Calculated properties

1. cubic yttrium sesquioxide, oxygen–aluminum defect pair (O(i)–Al(Y)), charge +1, spin 1/2, on the Y site with 6 O at a mean 2.28 Å, about C1 symmetry, nucleus: Y with 6 O at 2.22 to 2.36 Å, 2.32 Å from the atom with the most spin: PBEsol on HSE06 geometries (remark: this charge is never the stable one) atomic spin population (Voronoi partitioning) -0.006 electrons
2. monoclinic hafnium(IV) oxide, vacancy–lutetium defect pair (V(O)–Lu(Hf)), charge 0, spin 1/2, on the O site with 3 Hf at a mean 2.08 Å, about C1 symmetry, nucleus: Hf with 6 O at 2.03 to 2.22 Å, with the most spin: PBEsol on HSE06 geometries atomic spin population (Voronoi partitioning) 0.275 electrons